Computed values

ScIn₂AlN₄ (scandium indium aluminum nitride) (space group R3m, rhombohedral), (112̄0)-oriented surface, film 6.3 angstroms in thickness
functional: r2SCAN+D3(BJ)-ATM
EA: 4.56 eV

TlFeS₂ (thallium iron sulfide) (space group C2/m, monoclinic), (100)-oriented surface, film 10.1 angstroms in thickness
functional: PBEsol
remark: not the ground state; doubtful
E_surf: 0.24 J/m2